DFT results

We ran PBE+D3(BJ) on ordered AlAs$_{0.75}$P$_{0.25}$ in P$\bar{4}$3m and found that its calculated Vickers hardness (empirical relation) is 6.523 GPa, its polycrystalline longitudinal elastic wave velocity v$_{l}$ is 6.266 km s⁻¹, its polycrystalline transverse sound velocity is 3.565 km s⁻¹ and its Debye temperature Θ$_{D}$ from the average sound velocity is 419.8 K. When Ge$_{7}$C in P$\bar{4}$3m is calculated with GFN1-xTB (tight binding), the calculated Vickers hardness (empirical relation) is 5.510 GPa, the polycrystalline longitudinal elastic wave velocity v$_{l}$ is 5.107 km s⁻¹, the polycrystalline transverse sound velocity is 2.680 km s⁻¹ and the Debye temperature Θ$_{D}$ from the average sound velocity is 322.1 K. When GaB3P4 in P-43m is calculated with DFT-PBEsol, the calculated Vickers hardness (empirical relation) is 16.98 GPa, the polycrystalline longitudinal elastic wave velocity v$_{l}$ is 9.120 km s⁻¹, the polycrystalline transverse sound velocity is 5.687 km s⁻¹ and the Debye temperature Θ$_{D}$ from the average sound velocity is 783.5 K. When B$_{3}$P$_{2}$N in Cmc2$_{1}$ is calculated with GFN1-xTB (tight binding), the calculated Vickers hardness (empirical relation) is 27.48 GPa, the polycrystalline longitudinal elastic wave velocity v$_{l}$ is 12.12 km s⁻¹, the polycrystalline transverse sound velocity is 7.651 km s⁻¹ and the Debye temperature Θ$_{D}$ from the average sound velocity is 1177 K. We ran DFT-PBEsol on Al$_{3}$GaAs$_{2}$SbP in Pm and found that its calculated Vickers hardness (empirical relation) is 5.786 GPa, its polycrystalline longitudinal elastic wave velocity v$_{l}$ is 5.500 km s⁻¹, its polycrystalline transverse sound velocity is 3.103 km s⁻¹ and its Debye temperature Θ$_{D}$ from the average sound velocity is 358.1 K. We ran DFT (r2SCAN) on ordered InAs$_{0.75}$Sb$_{0.25}$ in P$\bar{4}$3m and found that its calculated Vickers hardness (empirical relation) is 3.890 GPa, its polycrystalline longitudinal elastic wave velocity v$_{l}$ is 3.966 km s⁻¹, its polycrystalline transverse sound velocity is 2.156 km s⁻¹ and its Debye temperature Θ$_{D}$ from the average sound velocity is 230.0 K. When ordered AlAs$_{0.25}$P$_{0.75}$ in P$\bar{4}$3m is calculated with DFT-PBEsol, the calculated Vickers hardness (empirical relation) is 6.694 GPa, the polycrystalline longitudinal elastic wave velocity v$_{l}$ is 7.229 km s⁻¹, the polycrystalline transverse sound velocity is 4.034 km s⁻¹ and the Debye temperature Θ$_{D}$ from the average sound velocity is 484.6 K.